| Formula | Space group | Case | Method | Result |
|---|---|---|---|---|
| orthorhombic Ga₃AlN₂P₂ | Amm2 | substitutional germanium on the gallium site (Ge_Ga) (site 1 of 2), site fraction 1/18 | DFT (r2SCAN) | substitutional energy 1.19 eV |
| A-lanthanum oxide | - | neutral hydrogen in an interstitial position (Hᵢ), supercell of 30 atoms | DFT (r2SCAN) | largest displacement of a host atom 0.198 Å |
| Zr2Sn | Pnma | neutral Zr vacancy (site 1 of 2), 24-atom cell | WC | near-Fermi-level density of states (DOS, window half-width ≈ 0.4 eV) 0.920 states/eV per atom |
| cubic La₂Ir₂O₇ | Fd-3m | substitutional phosphorus on the oxygen site (P_O) (next to 4 La), site fraction 1/28 | vdW-DF-C09 | near-Fermi-level density of states (DOS, window half-width ≈ 0.4 eV) 0.379 states/eV per atom |
| YB6 | Pm-3m | Pb substituting for Y, 1 in 8 | r²SCAN+SOC | substitutional energy 4.62 eV |
| rhombohedral Mg₃Zr₂ | R-3m | - | DFT-PBEsol | near-Fermi-level density of states (DOS, window half-width ≈ 0.2 eV) 0.750 states/eV per atom |
| monoclinic In₅As₄Sb | Cm | neutral arsenic vacancy (V_As) (site 1 of 2), supercell of 30 atoms | DFT (r2SCAN) | average outward breathing displacement of the defect's nearest neighbours -0.215 Å; largest displacement of a host atom 0.889 Å |
| AlB2-type gadolinium diboride(11-20) | - | t_film = 8.2 Å | DFT-PBEsol | near-Fermi-level density of states (DOS, window half-width ≈ 0.2 eV) 0.465 states/eV per atom; DOS spin polarization near EF -25.97 %; largest local spin magnetic moment μ_spin 6.977 μB |